Simulation summary

compound  system  functional  remark  ω_harm [cm^-1]  harmonic wavenumber after deuteration (H → D) [cm^-1]
hydroxylated α-cristobalite SiO2(101) (single silanols, 4.9 OH/nm²)  band of the symmetric Mo-O stretch of OH bonded to Mo (mixed with the motion of the slab's own bonds; one mode per cell) at the reacting site after the step O-MoCl3(OH)* + H2O → O-MoCl2(OH)2* + HCl (earlier: MoCl5 binds at O-H and loses Cl as HCl, then H2O replaces the grafted group's Cl with OH, releasing HCl), cell area 1.6 nm²  r2SCAN+rVV10  such values missed their lab check in r2SCAN+rVV10; the product may have lower forms; less sure, as it couples to atoms that were held  729  713